Calculated properties

## Sr2SnSe5 [No. 18]
r2SCAN+rVV10 shifted to the HSE06 gap results
n(0): 2.77
ε∞: 7.66
index of refraction at 589 nm: 3.40
long-wavelength Δn: 0.130
birefringence value (Δn) at λ = 589 nm: 0.160
absorption threshold for vertical transitions at α = 1 μm⁻¹: 1.97 eV

## TlPbVCl6 [No. 149]
hybrid DFT (HSE06) results
calculated smallest direct gap: 2.45 eV
calculated energy gap including spin-orbit interaction: 2.41 eV